Simulation summary

Formula; Symmetry; Functional; Remark; net magnetic moment μ [Bohr magnetons per atom]
C2La2Te; C2/c, no. 15; DFT-r2SCAN; -; 0.00
AgS4V2; P3m1, no. 156; r²SCAN+rVV10; -; 0.00
CaMn2O8Sr3; P4mm, no. 99; DFT-r2SCAN; -; 0.00
In2Se4Sn; Pnma, no. 62; r²SCAN+rVV10; -; 0.00
ordered Hf0.5Ti1.5C; P-3m1, no. 164; DFT-r2SCAN; -; 0.00
Sn3Te4; R-3m, no. 166; DFT-r2SCAN; -; 0.00
KLiSe; P4/nmm; DFT-r2SCAN; -; 0.00
Cd2Hg2Se5Zn; I-4m2, no. 119; DFT-r2SCAN; -; 0.00
DyPt4In4; P63/mmc; DFT-r2SCAN; 4f moments left out; 0.00
Mg2O3Zn; P-3m1, no. 164; r²SCAN+U; -; 0.00
Au4O5Sb2; Pnna, no. 52; DFT-HSE06; -; 0.00
La2NBr; P63/mmc; DFT-r2SCAN; -; 0.00